Simulation summary

- Mg$_{3}$ZnO$_{4}$ (space group P4/mmm), native Zn interstitial ($\mathrm{Zn_{i}}$): DFT-HSE06 (remark: further charges may be stable) transition level above valence band (+2/+1) 3.73 eV, transition level below conduction band (+2/+1) 0.79 eV, transition level above valence band (+1/0) 3.99 eV, transition level below conduction band (+1/0) 0.54 eV
- LiAsO3 (space group C2/c), (010) surface, ending in Li over half a plane of O and Li, from the bulk band edges: DFT-r2SCAN ionization energy 7.78 eV
- Sr$_{2}$BiV$_{3}$O$_{11}$ (space group P$\bar{1}$), O vacancy ($\mathrm{Vac_{O}}$), 2i position, fractional coordinates 0.47, 0.66, 0.41: r²SCAN with HSE06 band edges (remark: further charges may be stable) unpaired electrons (charge +2) 0.00, unpaired electrons (charge +1) 1
- (100) orthorhombic KCdF$_{3}$ surface (space group Pnma), terminated by 2 F over K, from the bulk band edges: DFT-HSE06 ionization energy 8.69 eV
- alpha-ZrSi (space group Pnma), dilute Sn solute: DFT-r2SCAN (remark: it replaces Si; with a chemical potential of -1.24 eV for the replaced atom) heat of solution from its element 0.37 eV
- Na$_{14}$Mg$_{2}$Te$_{9}$ (space group P$\bar{3}$), Mg vacancy (VMg): r²SCAN+rVV10 with HSE06 band edges (remark: further charges may be stable) zero phonon line (electron capture at charge -1) 1.16 eV, relaxation energy (electron capture at charge -1) 0.51 eV, mean phonon energy (electron capture at charge -1) 19 meV, lower bound on the Huang Rhys factor (electron capture at charge -1) 27.3, classical barrier to nonradiative capture (electron capture at charge -1) 0.21 eV, emission peak if radiative (electron capture at charge -1) 0.65 eV
- TbPd2Ge2 (space group No. 139), neutral V(Ge), μ_Ge at the Ge-rich limit: DFT-r2SCAN unrelaxed formation energy 2.17 eV, change of net moment without 4f moments 0.0 μB
- (001) YCr$_{2}$Si$_{2}$ surface (space group I4/mmm), terminated by a half layer of Y over Si: DFT-r2SCAN tensile surface stress averaged over directions 0.8 N/m
- corundum (Al$_{2}$O$_{3}$), native O interstitial ($\mathrm{O_{i}}$): DFT-HSE06 net spin moment (charge +1) 1 μB, net spin moment (charge 0) 0 μB, net spin moment (charge -2) 0 μB
- MgZnSe2 (space group Pmn21), (010) surface, ending in MgSe over MgSe, from the bulk band edges: DFT-HSE06 ionization energy 6.51 eV
- BaErAgS$_{3}$ (space group C2/m), neutral Ba vacancy (VBa), Ba-rich limit: DFT-r2SCAN unrelaxed formation energy 6.92 eV, change of net moment without 4f moments 0.0 μB
- alpha-V2O5 (space group Pmmn), Cl on O's site, site 4e at 0.25 0.1 0.49: r²SCAN+rVV10 with HSE06 band edges (remark: further charges may be stable) emission width at 300 K (hole capture at charge 0) 0.51 eV
- Rb2Cu(H2P2O7)2·2H2O (space group P-1), (001) surface, ending in O over H, from the bulk band edges: DFT-HSE06 ionization energy 7.96 eV
- AlVO$_{4}$ (space group C2/m), Ni replacing vanadium ($\mathrm{Ni_{V}}$), growth conditions giving the lowest defect formation energy: r²SCAN with HSE06 band edges (remark: further charges may be stable) formation energy with Fermi level in mid gap 4.09 eV
- LaTa3O9 (space group C2/m), Zr on La's site, in the growth that favours it most: r²SCAN with HSE06 band edges formation energy with Fermi level at valence band top (charge +1) -1.78 eV, formation energy with Fermi level at valence band top (charge 0) 2.01 eV
- BaGeF$_{6}$ (space group R$\bar{3}$m), Pm replacing Ba (PmBa): r²SCAN with HSE06 band edges unpaired electrons outside 4f shells (charge +1) 0.00, unpaired electrons outside 4f shells (charge 0) 1, unpaired electrons outside 4f shells (charge -1) 0.00